HSE06 ΔSCF on r2SCAN+rVV10 geometries gives an F atom (bonded to Si; one of 3 alike) of intact adsorbed SiF4 on fluorinated monoclinic HfO2(-111), with 18.3 F per nm² (coverage 0.76 per nm²) (remark: its lab check passed, but had no case like this; the surface is metastable, as it has a lower form) a core-level F 1s binding energy (from the vacuum level of the adsorbate-free surface, calibrated to one measured line) of 694.16 eV.